{"compound": "reaction Ni(acac)2* → Ni(CH3C(O)CHC(CH2)O)(acac)* + H* on Si-terminated NiSi2(111)", "system": "acac: acetylacetonate", "method": "harmonic transition-state theory on optB88-vdW//rev-vdW-DF2", "remark": "the same calculation in rev-vdW-DF2 missed its lab check on barriers; a lower path, on which other bonds change too, may exist; the barrier may be too low, as DFT didn't follow the whole path", "log10 of the forward rate constant in s⁻¹ (200 °C)": -0.2, "log10 of the forward rate constant in s⁻¹ (300 °C)": 1.7, "log10 of the forward rate constant in s⁻¹ (400 °C)": 3.0, "log10 of the backward rate constant in s⁻¹ (300 °C, per site at unit coverages)": -7.0, "log10 of the reaction probability per collision from the gas (300 °C)": -0.2}
{"compound": "amorphous ZrO2 film on amorphous Al2O3", "system": "Zr atom (bonded to 6 O at 2.00 to 2.73 Å; 2.0 Å from the defect's centre; 0.5 Å into the amorphous ZrO2 from the interface) at an O vacancy (charge 0; 0.6 Å into the amorphous ZrO2 from the interface) in a stack", "method": "PBEsol ΔSCF on HSE06 geometries", "remark": "atoms' shifts narrowly missed their lab check; one small model of the interface", "core-level Zr 3d binding-energy shift (relative to the mean line inside the amorphous ZrO2 without the defect) [eV]": -0.39, "initial-state part of the Zr 3d shift (relative to the mean line inside the amorphous ZrO2 without the defect) [eV]": -0.04, "final-state (screening) part of the Zr 3d shift (relative to the mean line inside the amorphous ZrO2 without the defect) [eV]": -0.35}
{"compound": "diamond cubic Si", "space_group": "Fd-3m", "system": "Co on Si's site, charge -1, spin 1, about Cs symmetry, nucleus: Co with 4 Si at 2.31 to 2.33 Å, part of the defect and with the most spin", "method": "HSE06", "net spin on the atom (in its Voronoi cell) [electrons]": 2.053, "net s spin on the atom (in its PAW sphere) [electrons]": 0.013, "net p spin on the atom (in its PAW sphere) [electrons]": 0.047, "net d spin on the atom (in its PAW sphere) [electrons]": 1.864}
{"compound": "the reaction RuO4* → RuO3* + O* on Ru(0001) precovered with 7.9 CO per nm²", "system": "1.02 nm² cell", "method": "RPBE//rev-vdW-DF2", "remark": "this method puts whole depositions too far uphill; a bond is so stretched that an adsorbate may be little more than its pieces; an adsorbed state may be short-lived; it may split as it lands; a ligand has nearly left the adsorbed molecule", "reaction energy (each species adsorbed separately) [eV]": -0.86}
{"compound": "SiF4 adsorbed on AlN(0001), with NH2 on three in four of the top Al atoms and NH3 on the rest", "system": "coverage 1.00 per nm², intact", "method": "r2SCAN+rVV10", "remark": "the slab has an unscreened polarization field", "deformation energy of the surface [eV]": 0.02, "deformation energy of the adsorbate [eV]": 0.02, "interaction energy of the deformed adsorbate and surface [eV]": -0.39, "nonlocal dispersion term of the adsorption energy [eV]": -0.18, "zero-point energy change on adsorption [eV]": 0.01, "highest harmonic wavenumber of the adsorbate [cm-1]": 1019}
{"compound": "gas-phase dissociative electron attachment e⁻ + RhCp(PF3) → Rh(PF3) + Cp⁻", "method": "B2GP-PLYP-D3(BJ)//ωB97X-D3(BJ)", "remark": "not checked against measurements; a ground state's spin is unsure", "thermochemical threshold energy at 0 K [eV]": 1.31}
{"compound": "clean (110) surface of tungsten", "system": "reaction MoCl5 → MoCl4* + Cl* at a full inhibitor layer of hexanethiol (bound by HexSH → C6H13S* + ½ H2; 6.1 per nm²), 1.48 nm² cell, gas at 10 Pa", "method": "transition-state theory on optB88-vdW//r2SCAN+rVV10", "remark": "not checked against measurements; each molecule is taken to wait as the bound ion; from a constrained structure, not a true saddle; the adsorbed precursor is ionized, so this holds only at about one per cell; the inhibitors move aside, over an unknown barrier; the top may be a constrained point on the way into the layer; with estimated vibrations", "Arrhenius activation energy of the reaction from the adsorbed state (400 °C) [eV]": 3.99, "log10 of the rate constant of the reaction from the adsorbed state in s⁻¹ (400 °C)": -17.7}
{"compound": "the reaction MoO2Cl2* → MoO2Cl* + Cl* on Mo(111)", "method": "optB88-vdW//rev-vdW-DF2", "remark": "the same calculation in rev-vdW-DF2 missed its lab check; the barrier may be too low, as DFT didn't follow the whole path; it probably has a faster way to split", "activation barrier from the adsorbed reactant [eV]": 0.08, "energy of the transition state relative to the gas-phase reactant [eV]": -5.97}
{"compound": "gaseous GeCl3(dmae)", "system": "name: trichloro(2-dimethylaminoethoxy)germane", "method": "ωB97M-V//ωB97X-D3(BJ)", "N 2p share of the orbital emptied by vertical ionization [%]": 49, "Cl 3p share of the orbital emptied by vertical ionization [%]": 16, "H 1s share of the orbital emptied by vertical ionization [%]": 14, "O 2p share of the orbital emptied by vertical ionization [%]": 9, "C 2p share of the orbital emptied by vertical ionization [%]": 7, "root-mean-square radius of the orbital emptied by vertical ionization [Å]": 2.0}
{"compound": "Lu + W system (two neutral atoms in free space)", "system": "lowest electronic state found, relative to the separate atoms", "method": "scalar-relativistic ωB97M-V", "remark": "not checked against measurements", "interaction energy (0.4 Å apart) [eV]": 9987.1, "interaction energy (0.45 Å apart) [eV]": 6952.2, "interaction energy (0.5 Å apart) [eV]": 4899.9, "interaction energy (0.6 Å apart) [eV]": 2499.0, "interaction energy (0.7 Å apart) [eV]": 1333.6, "interaction energy (0.8 Å apart) [eV]": 750.8}
{"compound": "hydroxylated monoclinic ZrO2 (-111) facet with 4.5 μ-OH groups per nm²", "system": "surface Zr atom (bonded to 6 O, and to O of the adsorbate; 1.2 Å below the adsorbate-free surface's top heavy atom) beside reacted EtCOOH (split into C3H5O2 (on Zr) and H (on O)), coverage 0.75 per nm²", "method": "r2SCAN ΔSCF on r2SCAN+rVV10 geometries", "remark": "its lab check passed, but had no case like this; other products may be lower; less sure for a transition metal in a compound", "core-level Zr 3d5/2 binding-energy shift (relative to the substrate's own line) [eV]": 0.32, "initial-state part of the Zr 3d5/2 shift (relative to the substrate's own line) [eV]": 0.23, "final-state (screening) part of the Zr 3d5/2 shift (relative to the substrate's own line) [eV]": 0.09}
{"compound": "gas-phase dissociative electron attachment e⁻ + Hf(NEtMe)3 → Hf(NEtMe)2⁻ + NEtMe", "method": "r2SCAN-D4//ωB97X-D3(BJ)", "remark": "not checked against measurements", "thermochemical threshold energy at 0 K [eV]": 3.71}
{"compound": "the product complex of the gas-phase silylation WOF4 + SiH4 → WO(SiH3)F3 + HF", "system": "singlet", "method": "ωB97X-D3(BJ)", "entropy at 298 K and 1 bar relative to the separated reactants [J/(mol K)]": -107.5, "total Hirshfeld charge on the first reactant's atoms [e]": -0.22}
{"compound": "Rh5Ge3", "space_group": "Pbam", "system": "r2SCAN structure, axes c < a < b", "method": "LAK + Boltzmann transport with a constant mean free path", "remark": "not checked against measurements", "transverse orbital magnetoresistance Δρ/ρ (averaged over three axes, with field times mean free path at 100 T nm) [%]": 2.7, "transverse orbital magnetoresistance Δρ/ρ (averaged over three axes, with field times mean free path at 1000 T nm) [%]": 58, "longitudinal orbital magnetoresistance Δρ/ρ (averaged over three axes, with field times mean free path at 100 T nm) [%]": 1.1, "longitudinal orbital magnetoresistance Δρ/ρ (averaged over three axes, with field times mean free path at 1000 T nm) [%]": 22}
{"compound": "Cu", "space_group": "Fm-3m", "system": "atomic hydrogen adsorbed on the (100) surface, unreconstructed, with the step along [011], on the vicinal (9 -1 1) surface with terraces 11.4 Å wide, one H per 7.6 Å of step", "method": "r2SCAN+rVV10 on rescaled PBEsol geometries", "remark": "not checked against measurements", "binding energy to the step (from its best terrace site to its best step site, positive if it gathers at steps) [eV]": 0.06, "change in the step energy per length (on moving the H from the terrace to the step) [meV/Å]": -8, "log10 of the ratio of its best step site's occupancy to its best terrace site's (dilute Boltzmann estimate at 25 °C)": 1.1, "log10 of the ratio of its best step site's occupancy to its best terrace site's (dilute Boltzmann estimate at 200 °C)": 0.7, "log10 of the ratio of its best step site's occupancy to its best terrace site's (dilute Boltzmann estimate at 400 °C)": 0.5}
{"compound": "amorphous Si3N4 with 4.3 NH2 and 4.3 NH per nm²", "system": "full inhibitor layer of benzenethiol (bound by PhSH + NH2* → C6H5S* + NH3), 1.16 nm² cell, 3.4 molecules per nm²", "method": "HSE06-D3(BJ)//r2SCAN+rVV10", "remark": "r2SCAN+rVV10 missed its lab check on layers' densities and losses; one patch of a glass that a learned potential made; the slab has a lower form; this layer may not form", "mean reaction energy per molecule [eV]": -0.47, "reaction energy of putting back the most weakly held molecule [eV]": -0.22}
{"compound": "HfZrO4", "space_group": "Pc", "system": "W on Hf's site, net spin 0 μB at charge +2 and 1 μB at charge +1", "method": "DD-r2SCAN", "transition level above valence band (+2/+1) [eV]": 3.34, "transition level below conduction band (+2/+1) [eV]": 2.99}
{"compound": "polar orthorhombic (Pca21) HfO2 with La on 18.8% of the cation sites and compensating vacancies on 4.69% of the O sites", "system": "stress-free, one quasi-random Hf26La6O61 cell", "method": "HSE06", "remark": "not checked against measurements; the polar phase is strongly distorted", "lattice constant a [Å]": 5.285, "lattice constant b [Å]": 5.182, "lattice constant c [Å]": 5.183}
{"compound": "the reaction SiCl3CH3* → CH3* + SiCl3* on Ru/Si-terminated CsCl-type RuSi(110)", "method": "RPBE//rev-vdW-DF2", "remark": "DFT didn't follow the whole path; an earlier saddle may be higher; further bonds break past the saddle; the reactant is unbound in this method, so this means little", "activation barrier from the adsorbed reactant [eV]": 1.25}
{"compound": "SnS-type GeS monolayer", "system": "at -1% biaxial strain, relaxed from a polar start", "method": "PBEsol", "remark": "not checked against measurements", "valence band maximum relative to the vacuum above [eV]": -4.441, "conduction band minimum relative to the vacuum above [eV]": -3.363}
{"compound": "Zr in place of Hf at the head-to-tail 90° domain wall on (011) in polar orthorhombic (Pca21) Hf0.5Zr0.5O2", "system": "a twin that exchanges b and c, by the operation (a,c,b), cations ordered in planes that alternate along a, charge 0, defect at (0, 0, 0) of the non-polar parent's cell, one defect per 75 Å² of wall, wall moving with oxygen staying in its cation tetrahedron", "method": "HSE06 on r2SCAN+rVV10 geometries", "remark": "not checked against measurements", "barrier for the wall to step through the defect (easier direction) [eV]": 0.038, "barrier for the wall to step through the defect (harder direction) [eV]": 0.048, "highest overall climb for the wall to pass the defect (easier direction) [eV]": 0.046, "highest overall climb for the wall to pass the defect (harder direction) [eV]": 0.050, "barrier for the same area of wall without the defect [eV]": 0.041}
{"compound": "c-In2O3", "system": "O vacancy defect adjacent to a substitutional C impurity at the O site (Vac_O–C_O), charge +1, spin 1/2, about C1 symmetry, nucleus: In with 5 O at 2.12 to 2.23 Å and 1 C at 2.45 Å, 2.45 Å from the atom with the most spin", "method": "r2SCAN on HSE06 geometries", "remark": "this charge is never the stable one; the isotropic part lacks core polarization", "isotropic ¹¹⁵In hyperfine coupling a [MHz]": 270, "axial ¹¹⁵In hyperfine coupling b (A∥ = a + 2b) [MHz]": 33.8}
{"compound": "gas-phase dissociative electron attachment e⁻ + Rh(Me-amd)(CO)2 → Rh(CO)2 + Me-amd⁻", "system": "Me-amd: N,N'-dimethylacetamidinato", "method": "B2GP-PLYP-D3(BJ)//ωB97X-D3(BJ)", "remark": "not checked against measurements", "thermochemical threshold energy at 0 K [eV]": 2.37}
{"compound": "amorphous In-Zn-O with In:Zn = 5:1", "system": "O atom (bonded to 4 In; 3.12 Å from the defect) at interstitial H (charge -1; as a hydroxyl; nearest metals In at 2.5 Å, In at 2.6 Å, In at 2.6 Å, In at 2.7 Å and In at 3.0 Å)", "method": "LAK on r2SCAN geometries", "remark": "such values missed their lab check; a learned potential made the glass; it may ionize in a larger cell; metals trap two of the electrons, and in HSE06 such forms are almost never as stable as charge +1; includes a lasting rearrangement of the glass", "quadrupole coupling C_Q of ¹⁷O [MHz]": 3.57}